We ran LDA on the (001) surface of trirutile MgTa<sub>2</sub>O<sub>6</sub> (film thickness 4.6 Å) and found that its E<sub>vac</sub> − E<sub>CBM</sub> is 6.0 eV.

We ran PET-OMat-S (machine-learned potential) on the (10-10) surface of Zr<sub>2</sub>TaC<sub>3</sub> in P-3m1 (film thickness 5.6 Å) and found that its surface energy γ is 3.0 J/m2.

When SrSbBi in P4/nmm is calculated with LAK, the density of states within about 0.4 eV of the Fermi energy is 0.344 states/eV per atom.

We ran PBEsol on the (11-20) surface of MoRu in P-6m2 (film thickness 9.6 Å) and found that its calculated band gap is 0.0 eV. When bulk Mo0.5Ru0.5 (alloy) is measured, the band gap is 0 eV (a metal, no gap).

We ran optB88-vdW on the (100) surface of Hf<sub>2</sub>N<sub>2</sub>O in C2/m (film thickness 11.1 Å) and found that its calculated minimum vertical band gap is 2.189 eV.

We ran MACE-MPA-0 (machine-learned potential) on a 2D form of ZrTe<sub>2</sub> in P-3m1 (1-layer-thick film) (remark: doubtful: it includes the strain energy of another functional's geometry) and found that its formation enthalpy is -0.9 eV atom⁻¹.

When a neutral oxygen monovacancy (next to 2 Nb and 1 Zr) in HfZrNb<sub>2</sub>O<sub>8</sub> in Pm (supercell size: 24 atoms) is calculated with LDA, the density of states within about 0.4 eV of the Fermi energy is 0.418 states/eV per atom.

When Sc<sub>2</sub>Pb<sub>4</sub>NbBiO<sub>12</sub> in Pmm2 is calculated with B3LYP (remark: doubtful: it includes the strain energy of another functional's geometry), the energy of mixing ΔE<sub>mix</sub> (reference states: ScPb<sub>2</sub>NbO<sub>6</sub> and ScPb<sub>2</sub>BiO<sub>6</sub>, both in space group Amm2) is 6.813 meV/atom.

When a neutral zinc monovacancy (4-fold site) in NaScZn<sub>4</sub>N<sub>4</sub> in P2/m (supercell size: 30 atoms) is calculated with r2SCAN+D3(BJ)-ATM (remark: doubtful: the moment doesn't fit the electron count, so bands are partly filled on this k-mesh), the net μ<sub>spin</sub> per cell is 0.914 Bohr magnetons and the largest local magnetic moment (spin contribution) is 0.365 Bohr magnetons.

We ran r2SCAN on a substitutional molybdenum impurity at the tantalum site in TaNbCo<sub>6</sub> in Fm-3m (on 1 of 4 sublattice sites) and found that its density of states within about 0.4 eV of the Fermi energy is 0.821 states/eV per atom.

We ran RPBE on a substitutional gallium impurity at the silicon site (site 1 of 2) in tr6-CaSi<sub>2</sub> (on 1 of 16 sublattice sites) and found that its density of states within about 0.4 eV of the Fermi energy is 0.169 states/eV per atom.

We ran r2SCAN on the (010) surface of MgCd<sub>3</sub>S<sub>4</sub> in P2<sub>1</sub>/m (film thickness 3.8 Å) (remark: doubtful: it includes the strain energy of another functional's geometry) and found that its surface energy γ is 0.6 J/m2.

When YTe<sub>3</sub> in Cmcm is calculated with PBE+D3(BJ), the mean atomic volume is 29 Å3/atom.

We ran r2SCAN+rVV10 on the (001) surface of LaMnSi<sub>2</sub> in Cmcm (film thickness 4.0 Å) (remark: doubtful: it includes the strain energy of another functional's geometry) and found that its surface energy γ is 1.4 J/m2.

When the (10-10) surface of KAlMo<sub>2</sub>O<sub>8</sub> in P-3m1 (film thickness 4.9 Å) is calculated with PBE, the ionisation energy is 6.3 eV.

When the (001) surface of ZrNbP in Pnma (16.5 Å film) is calculated with WC, the calculated band gap is 0.0 eV.

When the (100) surface of Sc<sub>2</sub>InN<sub>3</sub> in C2/m (film thickness 20.4 Å) is calculated with MACE-MPA-0 (machine-learned potential), the surface energy γ is 1.0 J/m2.

We ran PBEsol on a substitutional silicon impurity at the arsenic site in LiAsSe<sub>2</sub> in C2/m (on 1 of 8 sublattice sites) and found that its energy of substitution is 0.0 eV.

We ran SevenNet-0+D3(BJ) (machine-learned potential) on neutral tellurium on the bismuth site (site 3 of 4) in Bi<sub>4</sub>Sb<sub>2</sub>Te<sub>5</sub>Se in P3m1 (36-atom supercell, referenced to the pure elements) and found that its defect formation energy is 0.8 eV.

We ran LDA+SOC on Ti<sub>3</sub>MoW<sub>2</sub>Se<sub>12</sub> in P-62m (remark: doubtful: it includes the strain energy of another functional's geometry) and found that its energy of mixing ΔE<sub>mix</sub> (reference states: TiMoSe<sub>4</sub> and TiWSe<sub>4</sub>, both in space group P-6m2) is -0.869 meV/atom.

We ran vdW-DF-cx on the (101) surface of MoNi in P4/mmm (film thickness 6.4 Å) and found that its vacuum work function is 4.8 eV.

We ran LDA on a neutral Ge vacancy in Ni2ZnGe in Fm-3m (32-atom cell) and found that its density of states within about 0.4 eV of the Fermi energy is 0.525 states/eV per atom.

We ran rev-vdW-DF2 on WMoSTe3 in P3m1 (under +2.4% of biaxial strain in the (0001) plane (on the ordered crystal's own axes)) and found that its a is 3.523 Å and its unit cell dimension c is 13.45 Å.

We ran r2SCAN on the (001) surface of TiO2 in Pnma (18.0 Å film) and found that its calculated band gap is 3.1 eV. Experiment gives bulk TiO2 (phase not stated) a band gap of 3.0 eV (bulk).